Computed values

1. Cr2Al (I4/mmm): r2SCAN meta-GGA average Bader volume of Cr 14.1 Å^3, average Bader volume of Al 11.9 Å^3
2. Zr4GaGe3 (Pm): r2SCAN meta-GGA average Bader volume of Zr 15.8 Å^3, average Bader volume of Ga 20.5 Å^3, average Bader volume of Ge 22.4 Å^3